Calculated properties

According to r2SCAN+rVV10//rev-vdW-DF2, TiCp adsorbed on Si-terminated C49-TiSi2(021) (axes a < c < b) (remark: the same calculation in rev-vdW-DF2 missed its lab check) has a formation energy (reference species: Ti(s), CH4(g), H2(g)) of 3.34 eV. According to r2SCAN + Boltzmann transport with a constant mean free path, B2 RhAl (space group Pm-3m) (r2SCAN structure) (remark: not checked against measurements) has an orbital MR (B ⊥ I, Bλ = 100 T nm, three-axis average) of 0.73 %, an orbital MR (B ⊥ I, Bλ = 1000 T nm, three-axis average) of 27 %, an orbital contribution to the longitudinal magnetoresistance at Bλ = 100 T nm, averaged over x, y and z of 0.084 % and an orbital contribution to the longitudinal magnetoresistance at Bλ = 1000 T nm, averaged over x, y and z of 1.6 %. According to DFT-r2SCAN, an O atom (bonded to 1 Ga and 3 Zn; 2.80 Å from the defect) at an O vacancy holding one H (charge -1; as H on metal; the missing O was bonded to 1 Ga and 3 Zn; nearest metals Zn at 1.4 Å, Zn at 1.9 Å, Zn at 2.0 Å, Ga at 2.3 Å and Zn at 3.3 Å) in amorphous Ga-Zn-O with Ga:Zn = 1:5 (remark: not checked against measurements; a learned potential made the glass; it may ionize in a larger cell; metals trap two of the electrons, and in HSE06 such forms are almost never as stable as charge +1; without the cell's charged background, about 0.2 eV higher per unit of positive charge; with the core hole its sign may differ) has an initial-state ΔBE(O 1s) vs. the O mean in the defect-free film of -0.56 eV and a defect-induced initial-state shift in the O 1s binding energy of the same atom of -0.33 eV. According to transition-state theory on HSE06-D3(BJ)//r2SCAN+rVV10 with a CCSD(T) cluster correction, the etch step (*Si)SiCl3 + Cl(g) → *Si• + SiCl4(g) (Cl• breaking the last Si-Si back bond; once the site has reacted with 2 Cl2; Ge in place of one of the site's Si neighbours) on Si(100)-(2×1):Cl with one Cl on each dimer atom (cell area 1.18 nm²) (remark: this method missed its lab check on barriers; a lower path may exist; includes the strain of a crowded layer; semilocal DFT tends to lower or remove radicals' barriers) has a log10 of the rate constant (s⁻¹) from the adsorbed state at 25 °C of 0.3 and a log10 of the rate constant (s⁻¹) from the adsorbed state at 250 °C of 5.5. At the transition-state theory on optB88-vdW//r2SCAN+rVV10 level, the reaction Mo(NtBu)2(NMe2)2 → Mo(NtBu)2(NMe2)* + NMe2* (Mo(NtBu)2(NMe2)2 = bis(tert-butylimido)bis(dimethylamido)molybdenum) at a full inhibitor layer of acetic acid (bound by AcOH → C2H3O2* + ½ H2; 5.6 per nm²) on clean TiN(100) (A = 1.78 nm², P = 10 Pa) (remark: not checked against measurements; a higher saddle may lie on the way; a surface atom is drawn up, over an unknown barrier; from a constrained structure, not a true saddle; its electronic state is in doubt; the inhibitors move aside, over an unknown barrier; the product can fall back, so it assumes a further step that takes 1 s; with estimated vibrations) shows a log10 of the net turnover frequency in s⁻¹ at 150 °C, neglecting competing reactions of -49.1, a log10 of the net turnover frequency in s⁻¹ at 250 °C, neglecting competing reactions of -43.4 and a log10 of the net turnover frequency in s⁻¹ at 350 °C, neglecting competing reactions of -39.4. According to ωB97M-V//ωB97X-D3(BJ), gaseous C5H5 (SMILES [C]1=CCC=C1) (remark: not checked against measurements) has an AEA of 1.15 eV. According to transition-state theory on rev-vdW-DF2//r2SCAN+rVV10, the reaction SiMe3(NMe2) → SiMe3* + NMe2* (SiMe3(NMe2) = (dimethylamino)trimethylsilane) on bare (111) face of platinum (A = 1.07 nm², P = 10 Pa) (remark: this method missed its lab check on sticking probabilities; its electronic state is in doubt; the product can fall back, so it assumes a further step that takes 1 s; with estimated vibrations) has a log10 of the net turnover frequency in s⁻¹ at 150 °C, neglecting competing reactions of -0.1, a log10 of the net turnover frequency in s⁻¹ at 250 °C, neglecting competing reactions of -2.0, a log10 of the net turnover frequency in s⁻¹ at 350 °C, neglecting competing reactions of -4.2 and a log10 of the net turnover frequency in s⁻¹ at 450 °C, neglecting competing reactions of -5.8. At the ωB97M(2)//PBE0-D3(BJ) level, the gas-phase reaction Ba(tfac)2 → Ba(tfac) + tfac (tfac: trifluoroacetylacetonato) (remark: not checked against measurements) shows a bond dissociation enthalpy (BDE) at 298 K of 500.5 kJ/mol.